Simulation summary

[ωB97M-V/SMD//B3LYP-D4 with no outer waters] aqueous conversion of [WO2F(OH)2(H2O)]⁻ (distorted octahedral, singlet) to [WO2F(OH)2]⁻ (square pyramidal, singlet), water gained or lost referenced to the liquid (remark: not checked against measurements): ΔG°(25 °C) = -3.4 kJ/mol
[r2SCAN+rVV10] HfO₂:Ba (Pca2₁, 3.12% cation-site substitution, 1.56% of O sites vacant for charge balance), biaxially strained (+2%) (111) film, single Hf₃₁BaO₆₃ SQS, coherent polarization reversal, O-crossing path through Pbcm (cation planes traversed): volume per cation at the transition state = 33.63 Å^3, calculated Eg (at the transition state) = 4.06 eV
[CCSD(T)//ωB97X-D3(BJ)] gaseous AsOI2, name: diiodooxoarsenic (remark: not checked against measurements; probably a little low, as the bonds to iodine come out too short): vertical electron affinity EA_v = 3.50 eV, VDE of the anion = 4.22 eV
[rev-vdW-DF2//r2SCAN+rVV10] non-crystalline SiO₂ with 4.1 surface OH groups per square nanometer, reaction O-H* + MoO2Cl2 → O-MoO2Cl* + HCl at a full inhibitor layer of (dimethylamino)trimethylsilane (bound by SiMe3(NMe2) + H* → SiC3H9* + C2H7N; 2.8 per nm²), less one molecule per cell,, in-plane cell area 1.45 nm² (remark: not checked against measurements; one patch of a glass that a learned potential made; the slab has a lower form): saddle-point energy relative to the isolated reactants = 0.39 eV, activation barrier from the adsorbed state = 0.74 eV, ΔEr for forming the adsorbed products from the non-interacting reactants = -0.05 eV, overall reaction energy, separated reactants to separated products = 0.23 eV